{"formula": "AgAl2Cu", "sg": "Pmm2", "xc": "DFT-r2SCAN", "DOS within ~0.2 eV of E_F [states/eV per atom]": 0.222, "mean magnitude of the group velocity on the Fermi surface [10⁵ m/s]": 8.740}
{"formula": "SiO2", "sg": "P6322", "case": "+2.4% biaxial strain in the (0001) plane", "xc": "revPBE", "electron effective mass m* [m₀]": 2.03, "experimental value": "SiO2 (amorphous): electron mass = 0.5 m_e (film, tunnelling effective mass, thermally grown thin oxide, Fowler-Nordheim tunnelling)"}
{"formula": "α-zirconium", "xc": "PBE+SOC", "computed energy band gap [eV]": 0.00, "experimental value": "band gap = 0 eV (hexagonal, a metal, no gap)"}
{"formula": "Ag3Ga4", "sg": "Amm2", "xc": "MS2", "DOS within ~0.2 eV of E_F [states/eV per atom]": 0.317}